Ti4Si3Ge [Fmmm], neutral titanium vacancy defect (Vac_Ti) (site 2 of 2), 32-atom cell, from the pure elements
functional: LAK
remark: doubtful: it includes the strain energy of another functional's geometry
ΔE_f: 1.56 eV

Pd4SiGe3 [P2_1/m], gold on the palladium site (Au_Pd) (site 2 of 4), 12.5% Au
functional: DFT (PBEsol)
length of lattice vector a: 5.772 angstrom
unit cell dimension b: 3.531 angstrom
c-axis length: 12.41 angstrom
⟨d⟩ from the doped site to its 10 NNs: 2.777 angstrom
atomic volume change ΔΩ/Ω_0: 1.978 %

scheelite SrWO4 [I41/a], (001) surface, 11.8 Å film
functional: DFT (PBEsol)
calculated E_g^dir: 4.343 eV

lithium gold aluminum arsenide Li2AuAlAs2 [R3m], neutral gold-on-aluminum antisite defect (Au_Al), 24-atom cell, from the pure elements
functional: DFT (PBEsol)
ΔE_f: 0.14 eV

Si3Ge5 [P-43m]
functional: DFT (PBE)
remark: doubtful: it includes the strain energy of another functional's geometry
ΔE_mix vs. Fd-3m Si and Fd-3m Ge: 20.51 meV/atom

orthorhombic PtSi, (100)-oriented surface, 5.6 Å film
functional: DFT (PBEsol)
average nearest-neighbor distance: 2.365 angstrom
film thickness t from the outermost nuclear positions: 4.482 angstrom
shortest nearest-neighbor distance: 2.350 angstrom

thorium technetium silicide ThTc2Si2 [I4/mmm], tin on the silicon site (Sn_Si), under +1.6% of biaxial strain in the (001) plane (on the ordered crystal's own axes), 1 in 10
functional: DFT (PBEsol)
length of lattice vector a: 4.259 angstrom
c-axis length: 9.832 angstrom
⟨d⟩ from the doped site to its 5 NNs: 2.627 angstrom
atomic volume change ΔΩ/Ω_0: 2.050 %

α-AlTi3C2, phosphorus on the carbon site (P_C), 8.33% P
functional: DFT (PBE)
DOS within ~0.4 eV of E_F: 0.354 states/eV per atom

Ni
functional: DFT (PBE)
length of lattice vector a: 3.517 angstrom
D_calc: 8.960 g cm⁻³
average nearest-neighbor distance: 2.487 angstrom
shortest nearest-neighbor distance: 2.487 angstrom
lab value: a = 3.524 Å (powder, standard reference value, from (222) reflection, X-ray diffraction), density = 8.9 g/cm³ (fcc, 298 K)

calcite-type SrCO3 [R-3c]
functional: DFT (PBEsol)
orientationally averaged electronic relative permittivity ε_r,∞: 2.671
static refractive index n(0) averaged over directions: 1.634
n_e − n_o: -0.175
lab value: SrCO3 (Pnma): refractive index = 1.61 (at 589 nm); SrCO3 (strontianite, Pnma): size of the birefringence = 0.15 (single crystal, at 589 nm)

NbRu2Al [Fm-3m], Pb substituting for Al, 1 in 8
functional: DFT-LDA
DOS within ~0.4 eV of E_F: 0.333 states/eV per atom

HInO2 [Pmn2_1], (100)-oriented surface, 4.9 Å film
functional: revPBE
remark: doubtful: it includes the strain energy of another functional's geometry
surface energy σ: 1.15 J m-2

rhombohedral AlBiO3 [R3c], neutral hydrogen interstitial (H_i), 40-atom cell, from the pure elements
functional: r²SCAN+D4
remark: doubtful: it includes the strain energy of another functional's geometry
ΔE_f: 2.55 eV

MnNiGa [P63/mmc], Cu substituting for Mn, 1 in 12
functional: DFT (PBEsol)
DOS within ~0.4 eV of E_F: 0.644 states/eV per atom
spin polarisation near the Fermi level: -25.43 %
total spin magnetic moment of the cell: 34.6 Bohr magnetons
maximum local spin moment: 3.072 Bohr magnetons

WSiC2 [P6_3mc], aluminum on the silicon site (Al_Si), 1 in 8
functional: DFT (r2SCAN)
substitution energy: -0.06 eV

tantalum niobium palladium sulfide TaNbPdS6, nanosheet
functional: DFT (PBEsol)
average nearest-neighbor distance: 2.390 angstrom
thickness excluding van der Waals radii: 3.656 angstrom
length of lattice vector a: 3.229 angstrom
unit cell dimension b: 17.98 angstrom
mean separation ⟨d⟩ between tantalum and its 7 closest neighbors: 2.488 angstrom
mean separation ⟨d⟩ between niobium and its 7 closest neighbors: 2.490 angstrom